crystal & space group & system & theory & remark & result \\
\hline
beta-Si$_{3}$N$_{4}$ & - & nitrogen monovacancy complexed with a substitutional oxygen impurity at the nitrogen site, 3-fold Si-coordinated N site (mean distance 1.73 Å) and 3-fold Si-coordinated N site (mean distance 1.74 Å), total magnetic moment 0 μB for q = -2 and 1 μB for q = -3 & HSE06 & such barriers missed their lab check, and real ones can be far lower & electron capture barrier E$_{b}$ (classical, CCD, initial charge state q = -2) 0.03 eV; non-radiative electron-capture barrier by Marcus theory, starting from charge state -2 0.03 eV \\
zinc blende ZnS & - & substitutional phosphorus impurity at the sulfur site, spin-polarized, total moment 1 μB at charge state 0 and 0 μB at charge state -1 & HISS & the carrier changes its orbital on the way; from an extrapolated curve; such barriers missed their lab check, and real ones can be far lower & ΔE$_{b}$ for hole capture, q = -1 (classical, from potential energy curves along the configuration coordinate) 0.23 eV \\
monoclinic ZrO$_{2}$ & P2$_{1}$/c & substitutional manganese impurity at the zirconium site, spin-polarized, total moment 4 μB at charge state -1 and 5 μB at charge state -2 & HISS & such barriers missed their lab check, and real ones can be far lower & electron capture barrier E$_{b}$ (classical, CCD, initial charge state q = -1) 0.23 eV; non-radiative electron-capture barrier by Marcus theory, starting from charge state -1 0.27 eV \\
ordered Hf$_{0.5}$Zr$_{0.5}$O$_{2}$ & Pc & substitutional lanthanum impurity at the hafnium site, spin-polarized, total moment 2 μB at charge state +1 and 1 μB at charge state 0 & DD-r2SCAN & the same atoms are lower as another defect; the host also self-traps holes; from an extrapolated curve; such barriers missed their lab check, and real ones can be far lower & ΔE$_{b}$ for hole capture, q = 0 (classical, from potential energy curves along the configuration coordinate) 0.01 eV; non-radiative hole-capture barrier by Marcus theory, starting from charge state 0 0.02 eV \\